r2SCAN ΔSCF on r2SCAN+rVV10 geometries gives a surface Al atom (bonded to 5 O; 1.3 Å below the adsorbate-free surface's top heavy atom) beside intact adsorbed SnBr4 on hydroxylated α-Al2O3(0001), with 15.3 bridging OH per nm² (coverage 0.73 per nm²) (remark: its lab check passed, but had no case like this; its calibration, in a metal, may not carry over; a bond of the surface opens) a core-level Al 2p3/2 binding energy (from the vacuum level of the adsorbate-free surface, calibrated to one measured line) of 78.01 eV. HSE06 ΔSCF on r2SCAN+rVV10 geometries gives an Al atom (bonded to 3 C, and to O of the surface) of intact adsorbed AlEt3 on amorphous HfO2 with a surface OH density of 6.7 nm⁻² (surface coverage 0.84 nm⁻²) (remark: its lab check passed, but had no case like this; one small patch, and a learned potential made the glass; its calibration, in a metal, may not carry over) a core-level Al 2p3/2 binding energy (from the vacuum level of the adsorbate-free surface, calibrated to one measured line) of 76.18 eV. r2SCAN ΔSCF on r2SCAN+rVV10 geometries gives a surface Al atom (bonded to 6 Ni and 2 Al, and to N of the adsorbate; 0.3 Å above the adsorbate-free surface's top heavy atom) beside intact adsorbed HNEt2 on bare NiAl(110) (coverage 1.08 per nm²) (remark: its lab check passed, but had no case like this; its calibration, in a metal, may not carry over) a core-level Al 2p3/2 binding energy (from the Fermi level, calibrated to one measured line) of 72.72 eV. RPBE ΔSCF on r2SCAN+rVV10 geometries predicts that a surface Al atom (bonded to 6 Al, and to Cl of the adsorbate; 0.3 Å above the adsorbate-free surface's top heavy atom) beside intact adsorbed HfCl4 on adsorbate-free Al(111) (surface coverage 0.91 nm⁻²) (remark: its lab check passed, but had no case like this) has a core-level Al 2p3/2 binding energy (from the Fermi level, calibrated to one measured line) of 73.16 eV and a core-level Al 2p3/2 binding-energy shift (relative to the substrate's own line) of 0.51 eV. HSE06 ΔSCF on r2SCAN+rVV10 geometries gives a surface Al atom (bonded to 3 N, and to F of the adsorbate; 1.9 Å below the adsorbate-free surface's top heavy atom) beside reacted XeF2 (split into Xe (with no bond to the surface), F (with no bond to the surface) and F (on Al)) on AlN(0001) surface with 3/4 of the topmost Al atoms terminated by NH2 and the remaining 1/4 by NH3 (surface coverage 1.00 nm⁻²) (remark: its lab check passed, but had no case like this; the slab has an unscreened polarization field; the slab's own field lowers the top's lines by roughly 0.55 eV against the substrate's; its calibration, in a metal, may not carry over; other products may be lower) a core-level Al 2p3/2 binding energy (from the vacuum level of the adsorbate-free surface, calibrated to one measured line) of 77.29 eV. r2SCAN ΔSCF on r2SCAN+rVV10 geometries gives a surface Al atom (bonded to 6 Ru and 3 Al, and to In of the adsorbate; 0.2 Å below the adsorbate-free surface's top heavy atom) beside intact adsorbed InMe3 on clean (110) surface of RuAl (surface coverage 1.00 nm⁻²) (remark: its lab check passed, but had no case like this; its calibration, in a metal, may not carry over; at best metastable, as a reacted form is lower) a core-level Al 2p3/2 binding energy (from the Fermi level, calibrated to one measured line) of 71.54 eV. PBEsol ΔSCF on r2SCAN+rVV10 geometries predicts that an Al atom (in C2H8AlHfO3; bonded to 2 O and 2 C) of the adsorbed product of the step Hf-O-H* + AlMe3 → Hf-O-AlMe2* + CH4 (earlier: HfCl4 binds at O-H and loses Cl as HCl, then H2O replaces the grafted group's Cl with OH, releasing HCl (three times)) on α-cristobalite SiO2(101) surface with 4.9 single silanol groups per nm² (surface coverage 0.61 nm⁻²) (remark: its lab check passed, but had no case like this; its calibration, in a metal, may not carry over; the product may have lower forms) has a core-level Al 2p3/2 binding energy (from the vacuum level of the adsorbate-free surface, calibrated to one measured line) of 78.74 eV. PBEsol ΔSCF on r2SCAN+rVV10 geometries gives an Al atom (bonded to 2 C and Cl, and to O of the surface) of intact adsorbed AlMe2Cl on OH-terminated 4H-SiC(0001) (one OH per surface Si atom) (surface coverage 1.02 nm⁻²) (remark: its lab check passed, but had no case like this; an idealized termination; its calibration, in a metal, may not carry over) a core-level Al 2p3/2 binding energy (from the vacuum level of the adsorbate-free surface, calibrated to one measured line) of 77.99 eV. PBEsol ΔSCF on r2SCAN+rVV10 geometries gives an Al atom (in C2H6Al; bonded to H and 2 C, and to 2 Ni of the surface) of reacted AlMe3 (split into C2H6Al (on Ni and Si) and CH3 (on Si)) on NiSi(010) (clean surface, Pnma indexing, b = shortest axis) (surface coverage 0.89 nm⁻²) (remark: its lab check passed, but had no case like this; the thin slab distorts; the surface is metastable, as it has a lower form; its calibration, in a metal, may not carry over; other products may be lower) a core-level Al 2p3/2 binding energy (from the Fermi level, calibrated to one measured line) of 72.36 eV. r2SCAN ΔSCF on r2SCAN+rVV10 geometries gives an Al atom (in CH3Al; bonded to C, and to 3 Si of the surface) of reacted AlHMe2 (split into CH4Al (on Si) and CH3 (on Si)) on Si(100)-p(2×2) (clean, buckled dimers) (surface coverage 0.85 nm⁻²) (remark: its lab check passed, but had no case like this; its calibration, in a metal, may not carry over; other products may be lower) a core-level Al 2p3/2 binding energy (from the vacuum level of the adsorbate-free surface, calibrated to one measured line) of 78.52 eV.